Ba4GeP4 [P-43n] by r2SCAN+rVV10 → distance between the nearest germanium and phosphorus atoms 2.37 Å, distance between the nearest barium and germanium atoms 3.28 Å, distance between the nearest barium and phosphorus atoms 3.28 Å
Au7GaAl2 [C2/c] by r2SCAN → distance between the nearest gold and aluminum atoms 2.57 Å, distance between the nearest gold and gallium atoms 2.60 Å